{"compound": "LaMnMg2", "space_group": "P4/mmm", "method": "LAK", "net magnetic moment [μB/atom]": 1.04}
{"compound": "L10 NiFe", "space_group": "P4/mmm", "method": "DFT (PBEsol)", "bulk modulus [GPa]": 206}
{"compound": "K2TaNbO6", "space_group": "P4/mmm", "system": "+5.4% [001]/[100] shear strain", "experiment": "unstrained KTa0.5Nb0.5O3 (alloy): band gap = 3.6 eV", "method": "r²SCAN+D3(BJ)-ATM", "calculated band gap [eV]": 1.95}
{"compound": "Si2CGe", "space_group": "P3m1", "system": "-3.6% uniaxial deformation along [0001]", "method": "r2SCAN meta-GGA", "mean transverse strain [%]": 0.721}
{"compound": "Ga5AlP6", "space_group": "Cm", "method": "PBE+D3", "remark": "doubtful", "mean electron effective mass [m_e]": 0.36}
{"compound": "Cr3MnSi4", "space_group": "R3", "system": "-1.6% biaxial strain parallel to (0001)", "method": "DFT (PBE)", "density of states within about 0.2 eV of the Fermi level [states/eV per atom]": 0.974, "spin polarisation near the Fermi level [%]": 11.64}
{"compound": "HfZr3S8", "space_group": "I-42m", "system": "at 1 GPa", "method": "DFT (PBE)", "volume [Å³/atom]": 20.7}
{"compound": "V2AgO4", "space_group": "I4_1/amd", "system": "spin-unpolarized", "method": "r2SCAN meta-GGA", "calculated band gap [eV]": 0.00}